Simulation summary

formula; space group; system; functional; remark; result
amorphous-phase Ga2O3; -; "Ga atom (bonded to 5 O; to 6 O without the defect; 3.62 Å from the defect) at an O vacancy (charge +2; the missing O was bonded to 3 Ga; nearest metals Ga at 1.7 Å, Ga at 2.0 Å, Ga at 2.8 Å, Ga at 3.3 Å and Ga at 3.3 Å)"; LAK on r2SCAN geometries; "such values missed their lab check; a learned potential made the glass; includes a lasting rearrangement of the glass"; ⁷¹Ga QCC (C_Q) -33.9 MHz
amorphous In-Ga-Zn-O (In:Ga:Zn = 3:1:1); -; O atom (neighbours Ga at 1.82 Å (which has 4 O), In at 2.09 Å (6 O), In at 2.09 Å (5 O)), pristine structure from quench run 7, 1 eV line broadening, absolute energy scale set by the measured peak of ZnO; LAK with a full core hole on r2SCAN geometries; "not checked against measurements; a learned potential made the glass"; "O K-edge σ_abs at peak 1 of 2 1.07 Mb; O K-edge XAS intensity at the top of peak 2 of 2 (as a cross section) 0.87 Mb"
the aqueous oxidation of the Si-C bond of Si(OH)2F-CH2SiH3 (a cluster model of SiC or SiCO) by H2O2; -; 3 further explicit waters, etchant at 1 mol/L, multistep oxidation; ωB97M-V/SMD//B3LYP-D4; "this method missed its lab check; probably too high, as this functional overestimates saddles with a long O-O bond"; "overall free-energy barrier ΔG‡ (25 °C, largest climb from the reactants or any earlier minimum) 143.9 kJ/mol; lg(k/s⁻¹) per bond from Eyring theory at 25 °C and c(etchant) = 1 mol/L -12.4; decimal logarithm of the second-order Eyring rate coefficient per bond in dm³ mol⁻¹ s⁻¹ at 25 °C and infinite dilution -12.4"
hydroxylated monoclinic HfO2(-111), with 2.3 terminal OH and 2.3 bridging OH per nm²; -; "Co atom (in C5H5Co; bonded to 5 C, and to 2 O of the surface) of the adsorbed product of the step O-H* + CoCp2 → O-Co(C5H5)* + CpH, coverage 0.76 per nm²"; HSE06 ΔSCF on r2SCAN+rVV10 geometries; "its lab check passed, but had no case like this; its calibration, in a metal, may not carry over; the product may have lower forms; less sure, as electrons probably drifted into a level that the hole pulls down; about the mean of a spin-split line; less sure for a transition metal in a compound"; binding energy E_b of the cobalt 2p3/2 level with respect to the vacuum level of the surface without adsorbates (calibrated to one measured line) 785.34 eV
gas-phase reaction CrCp2 + HF → CrCpF + CpH; -; -; PBE0-D3(BJ); "not checked against measurements; a ground state's spin is unsure"; entropy of reaction, ΔS_rxn (T = 298 K, P = 1 bar) 68 J/(mol K)
outward diffusive transport of B at the mixed Al–Ru termination of RuAl(110); -; boron at 1.3 atoms per nm², moving from its lowest energy minimum at depths of 2.15 to 4.3 Å to its lowest at depths up to 2.15 Å; RPBE + harmonic transition-state theory on rescaled rev-vdW-DF2 geometries and vibrations; not checked against measurements; "decimal logarithm of the rate constant k in reciprocal seconds at 200 °C 3.4; decimal logarithm of the rate constant k in reciprocal seconds at 300 °C 5.1; decimal logarithm of the rate constant k in reciprocal seconds at 400 °C 6.3"
wurtzite ZnS alloyed with Cd at 8.33% of the cation sites; -; cell and ions relaxed to zero stress, single Zn44Cd4S48 SQS cell; LDA; not checked against measurements; "ε_11^S (static, ⊥ c) 8.59; static dielectric tensor component ε_33 at fixed strain 9.10; ε_∞,⊥ 6.11; ε_zz^∞ (z ∥ c) 6.24"
Ti; P63/mmc; free-standing 0.67 nm thick (10-11) film, 6 atomic layers, both faces Ti-terminated and cut 0.37 Å above the next layer, 300 K, current along [1-210]; PBEsol on rescaled r2SCAN geometries; "not checked against measurements; functionals differ widely on its moments"; "width-normalized ballistic conductance at ΔE_F = -0.2 eV 4.75 G₀/nm; width-normalized ballistic conductance at ΔE_F = -0.1 eV 3.99 G₀/nm; width-normalized ballistic conductance at ΔE_F = +0.1 eV 5.03 G₀/nm; width-normalized ballistic conductance at ΔE_F = +0.2 eV 5.90 G₀/nm"
planar-constrained hexagonal h-AlN with 8.33% of the cations replaced by Sr and 8.33% by Zr; -; cell and ions relaxed to zero stress, single Al40Sr4Zr4N48 SQS cell; LDA; not checked against measurements; energy referenced to the wurtzite polymorph 216.5 meV per formula unit
bare wurtzite ZnO(10-10); -; reaction H2 → H* + H* (dissociative adsorption), 1.34 nm² surface cell; r2SCAN+rVV10; a product with both H on O may be much lower; ΔZPE_rxn (separated reactants → product) 0.19 eV
Sc in place of one Ru atom 4.2 Å below the Ru/Si-terminated CsCl-type RuSi(110) surface; -; -; rev-vdW-DF2; -; "Sc height above the topmost atoms of the clean surface -4.15 Å; off-center displacement of Sc 0.09 Å; distance from the scandium atom to its nearest silicon neighbor 2.64 Å; distance from the scandium atom to its nearest ruthenium neighbor 2.80 Å; q_Bader(Sc) 1.28 e; maximum host-atom displacement 0.18 Å"
bare tetragonal SrTiO3(001), SrO-ended; -; ordered monolayer of the alcohol C18H38O (R-OH → RO* + H*, R = octadecyl, H* on a surface anion); optB88-vdW on rev-vdW-DF2 geometries; "not checked against measurements; a small difference, which magnifies errors"; ΔE per added molecule (3.30 → 4.95 molecules/nm², ΔE < 0 favorable) -3.3 eV